DFT results

DD-RSH-CAM run on B-Nb2O5, Ar_i finished: dNN(Ar–O) at q = +4 = 2.54 angstrom, dNN(Ar–O) at q = 0 = 2.43 angstrom